Calculated properties

formula	system	method	result
an isolated pair of neutral Ar and Mo atoms	lowest electronic state found, spin-unrestricted	scalar-relativistic r2SCAN	⟨S²⟩ value at R = 1.2 Å 6.01; ⟨S²⟩ value at R = 1.3 Å 6.02; ⟨S²⟩ value at R = 1.4 Å 6.03; ⟨S²⟩ value at R = 1.5 Å 6.03; ⟨S²⟩ value at R = 1.6 Å 6.03; ⟨S²⟩ value at R = 1.8 Å 6.04
free pair of neutral oxygen and zirconium atoms	lowest electronic state found, spin-unrestricted	scalar-relativistic r2SCAN	⟨S²⟩ value at R = 1 Å 2.00; ⟨S²⟩ value at R = 1.1 Å 2.00; ⟨S²⟩ value at R = 1.2 Å 2.00; ⟨S²⟩ value at R = 1.3 Å 2.00; ⟨S²⟩ value at R = 1.4 Å 2.01; ⟨S²⟩ value at R = 1.5 Å 2.01
free pair of neutral beryllium and ruthenium atoms	lowest electronic state found, spin-unrestricted	scalar-relativistic r2SCAN	⟨S²⟩ value at R = 0.4 Å 0.00; ⟨S²⟩ value at R = 0.45 Å 0.00; ⟨S²⟩ value at R = 0.5 Å 0.00; ⟨S²⟩ value at R = 0.6 Å 0.00; ⟨S²⟩ value at R = 0.7 Å 0.00; ⟨S²⟩ value at R = 0.8 Å 0.00
free pair of neutral boron and hafnium atoms	lowest electronic state found, spin-unrestricted	scalar-relativistic r2SCAN	⟨S²⟩ value at R = 0.45 Å 0.75; ⟨S²⟩ value at R = 0.5 Å 0.76; ⟨S²⟩ value at R = 0.6 Å 0.76; ⟨S²⟩ value at R = 0.7 Å 0.76; ⟨S²⟩ value at R = 0.8 Å 0.76; ⟨S²⟩ value at R = 0.9 Å 0.76
an isolated pair of neutral H and B atoms	lowest electronic state found, spin-unrestricted	scalar-relativistic r2SCAN	⟨S²⟩ value at R = 0.25 Å 0.00; ⟨S²⟩ value at R = 0.3 Å 0.00; ⟨S²⟩ value at R = 0.35 Å 0.00; ⟨S²⟩ value at R = 0.4 Å 0.00; ⟨S²⟩ value at R = 0.45 Å 0.00; ⟨S²⟩ value at R = 0.5 Å 0.00
free pair of neutral chlorine and scandium atoms	lowest electronic state found, spin-unrestricted	scalar-relativistic r2SCAN	⟨S²⟩ value at R = 1.6 Å 0.00; ⟨S²⟩ value at R = 1.8 Å 0.00; ⟨S²⟩ value at R = 2 Å 2.00
free pair of neutral chlorine and krypton atoms	lowest electronic state found, spin-unrestricted	scalar-relativistic r2SCAN	⟨S²⟩ value at R = 0.2 Å 0.75; ⟨S²⟩ value at R = 0.25 Å 0.75; ⟨S²⟩ value at R = 0.3 Å 0.75; ⟨S²⟩ value at R = 0.35 Å 0.75; ⟨S²⟩ value at R = 0.4 Å 0.75; ⟨S²⟩ value at R = 0.45 Å 0.76
free pair of neutral germanium and silver atoms	lowest electronic state found, spin-unrestricted	scalar-relativistic r2SCAN	⟨S²⟩ value at R = 0.3 Å 3.76; ⟨S²⟩ value at R = 0.35 Å 0.75; ⟨S²⟩ value at R = 0.4 Å 0.75; ⟨S²⟩ value at R = 0.45 Å 0.76; ⟨S²⟩ value at R = 0.5 Å 0.76; ⟨S²⟩ value at R = 0.6 Å 0.76